DFT results

crystal; space group; functional; width of hyperbolic range [eV]; mean interband ε2 from 800 to 2500 nm
YPdAl; Pbcm; r²SCAN; 0.00; 43
BiIn₂Au₂; Cmc2₁; r²SCAN; 0.00; 80
Bi₄PtPd; P2₁/c; r2SCAN+rVV10; 0.00; 56
PtV₅; C2/m; r²SCAN; 0.00; 57
GaBaF₆; R-3m; r²SCAN; 0.56; 2.2
Pt7Ag5; Pmm2; r²SCAN; 0.00; 56
Ca2CuAl; Amm2; r²SCAN; 0.00; 23
Al₁₁PdLa; C2/m; r²SCAN; 0.00; 86
Ga₃IrMg₂; R-3m; r²SCAN; 0.00; 29
Ti2Ta2Nb5; P-1; r²SCAN; 0.00; 55
AlB2-type ytterbium disilicide; -; r²SCAN; 0.00; 54
Pd₃Ca₂As₅; Ibam; r²SCAN; 0.00; 34
Pd₂ThY; Amm2; r²SCAN; 0.00; 34
PtPdTe₄; P2/m; r2SCAN+rVV10; 0.00; 46
ZnAuNb; I4mm; r²SCAN; 0.00; 40
Ni13Ga9; C2/m; r²SCAN; 0.00; 51
Cu₂IrCa₂; C2/c; r²SCAN; 0.00; 30
Mo₅V₂Nb₅; C2/m; r²SCAN; 0.00; 51
Mg14HfAl; Amm2; r²SCAN; 0.00; 77
V4W5Mo; C2/m; r²SCAN; 0.00; 37
In₅PdLa₃; P-62m; r²SCAN; 0.00; 31
Pd₄NbMg₃; P4/mmm; r²SCAN; 0.00; 43
GaRhLaCa; Amm2; r²SCAN; 0.00; 39
Zn₄RhSc₅; P4/mmm; r²SCAN; 0.00; 12
GaSr₂Ge; Amm2; r²SCAN; 0.36; 8.6
Ga₃Au₂; P-3m1; r²SCAN; 0.00; 50
Ni4GaGe3; Pmc21; r²SCAN; 0.00; 34
Cu₄IrY₅; P4/mmm; r²SCAN; 0.00; 28
AgIrBa₂C; P4/mmm; r²SCAN; 0.37; 7.1
Ga₃PtY₂; Cm; r²SCAN; 0.00; 33
In₂Ag₁₀Ca; Fmmm; r²SCAN; 0.00; 54
Ni₄SrAs₃; P4/mmm; r²SCAN; 0.00; 32